Computed values

Crystal & Space group & Theory & Result \\
\hline
Li$_{2}$BaAsH & Cmcm & DFT-r2SCAN & m$_{e}$* along a 0.30 m₀; electron effective mass along [010] 0.61 m₀; effective mass of electrons along the crystallographic c axis 0.74 m₀ \\
Ba$_{2}$Si$_{3}$O$_{8}$ & P2$_{1}$/c & DFT-r2SCAN & bulk-to-shear modulus ratio 1.86; compressional wave velocity 5.25 km/s; transverse elastic wave velocity v$_{t}$ 2.94 km/s; v$_{m}$ 3.27 km/s; Debye temperature θ$_{D}$ 389 K; minimum lattice thermal conductivity 0.99 W m-1 K-1 \\
Sc$_{8}$AgTe$_{3}$ & Pm & DFT-r2SCAN & Sc 3d projected DOS at the Fermi level (states/eV per Sc atom) 1.14; Ag 4d projected DOS at the Fermi level (states/eV per Ag atom) 0.083; Te 5s projected DOS at the Fermi level (states/eV per Te atom) 0.008; Te 5p projected DOS at the Fermi level (states/eV per Te atom) 0.048 \\
NaFe(SeO4)2 & C2/m & r2SCAN+U shifted to the HSE06 gap & long-wavelength refractive index 1.80; ε$_{∞}$ 3.25; index of refraction n for 589 nm light 1.85; birefringence Δn at long wavelengths 0.015; birefringence value (Δn) at λ = 589 nm 0.009; constringence 24 \\
La$_{4}$Cu$_{2}$O & I4/mmm & DFT-r2SCAN & average Bader volume per La atom 26.2 Å3; average Bader volume per Cu atom 30.5 Å3; average Bader volume per O atom 12.8 Å3 \\
Ag5Ni2F12 & C2/m & r2SCAN+U & dE_g/dP -21.9 meV/GPa; calculated band gap volume deformation potential 1.09 eV; calculated volume deformation potential of the minimum direct band gap 1.69 eV; d ln μ/d ln V of the magnetic moment μ 0.28; bulk modulus 50.0 GPa \\
LaCrGe3 & P63/mmc & DFT-r2SCAN & L* 79; CIE a* -2; CIE b* 2; CIE 1976 a,b chroma 3 \\
Cu$_{2}$SBr$_{2}$ & C2/m & DFT-r2SCAN & Cu 3d projected DOS at the Fermi level (states/eV per Cu atom) 0.57; S 3p projected DOS at the Fermi level (states/eV per S atom) 1.05; Br 4p projected DOS at the Fermi level (states/eV per Br atom) 0.24 \\